Computed values

PBEsol predicts that Ag2Te2Se (C2/m) (-4.5% biaxial strain in the (001) plane, other dimensions held) (remark: doubtful) has an elastic strain energy of 44.91 meV per atom.
LDA gives C6H12AgN2O8 (P-1, triclinic) ((001)-plane biaxial strain: +2.4%) a calculated Eg of 0.00 eV.